Calculated properties

With r2SCAN, we obtain for Pb4Pd4CoZr4 in P-42m, no. 111 (remark: the magnetic order is undecided) a net magnetic moment μ of 0.08 μB/atom.

With r2SCAN, we obtain for Sr2Ge2Si in P4_2/mcm, no. 132 a net magnetic moment μ of 0.00 μB/atom.

Calculations on Mo2YN3 in P-31m, no. 162 with r2SCAN yield a net magnetic moment μ of 0.00 μB/atom.

With r2SCAN, we obtain for Sn3Si in P21/c a net magnetic moment μ of 0.00 μB/atom.

With PBEsol, we obtain for VLuGe in I4/mmm, no. 139 (remark: the magnetic order is undecided) a net magnetic moment μ of 0.07 μB/atom.

Calculations on Sn2Ir11RhSc2B2 in P4mm, no. 99 with r2SCAN yield a net magnetic moment μ of 0.00 μB/atom.

With r2SCAN+U, we obtain for Cd4NiO5 in R-3m a net magnetic moment μ of 0.00 μB/atom.

Calculations on LaYHfSe5 in Cmc21 with r2SCAN+rVV10 yield a net magnetic moment μ of 0.00 μB/atom.

With r2SCAN, we obtain for WTiSi in Fddd, no. 70 a net magnetic moment μ of 0.00 μB/atom.

With r2SCAN, we obtain for Ra2SiO4 in C2/m, no. 12 a net magnetic moment μ of 0.00 μB/atom.

With r2SCAN, we obtain for PdMgY2O5 in Pca2_1, no. 29 a net magnetic moment μ of 0.00 μB/atom.

With r2SCAN, we obtain for Sr3RhO5 in Pmc21 (remark: the magnetic order is undecided) a net magnetic moment μ of 0.33 μB/atom.

Calculations on MoTi2C3 in Pnma, no. 62 with r2SCAN yield a net magnetic moment μ of 0.00 μB/atom.

With r2SCAN, we obtain for Nb2Ta2TiS8 in P-6m2, no. 187 a net magnetic moment μ of 0.02 μB/atom.

With r2SCAN, we obtain for Co3NdSr in Cmc2_1, no. 36 (remark: 4f moments left out) a net magnetic moment μ of 0.00 μB/atom.

With r2SCAN+rVV10, we obtain for AlLiHO in P6_3/mmc, no. 194 a net magnetic moment μ of 0.00 μB/atom.